Simulation summary

Q: What does PBE+D4 give for Na2Sr6BiSbO12 [R-3]?
A: The mixing energy relative to NaSr3BiO6 and NaSr3SbO6 in the R-3c structure is 1.486 meV per atom.